DFT results

formula, case, method, remark, result
reaction Al(C2H5)2(Cp)* → Al(C2H5)(Cp)* + C2H5* on Al/Cu-terminated θ-CuAl2(101), -, r2SCAN+rVV10//rev-vdW-DF2, the same calculation in rev-vdW-DF2 missed its lab check, "forward barrier E_a,fwd, referenced to the adsorbed reactant 0.39 eV; apparent activation energy relative to the gas-phase reactant -1.16 eV"
reaction MoCp(CO)2(NO)* → Mo(CO)2(NO)* + (Cp)* on Mo(321) precovered with 10.8 H per nm², 1.67 nm² surface supercell, RPBE//rev-vdW-DF2, "an adsorbed state may be short-lived; the barrier may be far too high, as the path may not begin at the reactant's lowest pose; only an estimate, as no saddle converged", "forward barrier E_a,fwd, referenced to the adsorbed reactant 2.61 eV"